Computed values

Calculations on tetragonal In₂GaN₃ (I4̄m2) with r2SCAN yield a D_calc of 6.708 g/cm³, a ⟨dNN⟩ of 2.066 angstrom, a unit-cell parameter a of 3.402 angstrom, a lattice constant c of 14.60 angstrom and an average distance from the N site to its 4 nearest neighbors of 2.094 angstrom.
With PBEsol, we obtain for orthorhombic Zr₂Nb₂AlGa (Cmcm) a B0 of 137 GPa.